We ran DFT-PBE on BAs (boron monoarsenide) [P-6m2, No. 187] (remark: doubtful: it includes the strain energy of another functional's geometry) and found that its formation enthalpy is 0.4 eV atom⁻¹. When Sb substituting for Nb in Hf2Ta3NbN6 [P-6m2] (1 in 4) is calculated with DFT-PBEsol, the substitution energy E_sub is 6.7 eV. When the vanadium tin sulfide VSn4S10 [C2/m, No. 12] is calculated with PET-OMat-S+D3(BJ) (machine-learned potential), the incompressibility is 36 GPa. When an ultrathin sheet of Hf3S4Se2 [Cm, No. 8] (1L) is calculated with PBE+D3(BJ), the hole effective mass (harmonic mean over directions) is 0.215 m_e. We ran LAK on the (101) surface of rutile magnesium difluoride [P4_2/mnm, No. 136] (10.3 Å thick) and found that its IP is 8.9 eV. We ran PBE+rVV10L on an ultrathin sheet of WSeTe [R3m, No. 160] (2L) (remark: doubtful) and found that its IP is 4.2 eV. When the (11-20) surface of SnGe2SeTe2 [P3m1, No. 156] (4.2 Å thick) is calculated with HSE06@PBE, the CBM depth below vacuum is 3.8 eV. We ran r2SCAN+rVV10 on a thin (10-10)-oriented layer of CrTe (chromium(II) telluride) (thickness ≈ 10 Å) and found that its magnetic moment is 2.0 μ_B/atom. When a sheet of W2Mo2S5Se3 [Cm] (1 layer) is calculated with HSE06@PBE (remark: doubtful), the CBM depth below vacuum is 3.3 eV. We ran DFT-PBE on a neutral Si monovacancy (site 5 of 5) in ordered Ge0.375Si0.625 [Cm, No. 8] (in the germanium-rich limit, using a cell of 32 atoms) (remark: doubtful: it includes the strain energy of another functional's geometry) and found that its formation enthalpy is 2.3 eV. We ran DFT-PBEsol on a thin (11-20)-oriented layer of Co-Cu compound CoCu (around 7 angstroms thick, outermost cobalt swapped out for aluminum) and found that its N(E) within ~0.2 eV of EF is 0.827 states/eV per atom and its spin polarization near the Fermi level is -43.48 %. We ran LAK on Br on the S site in SrS2 (strontium disulfide) [I4/mcm, No. 140] (substitution level 1/16) (remark: doubtful) and found that its total spin magnetic moment of the cell is 0.333 μB and its largest atomic spin magnetic moment is 0.162 μB.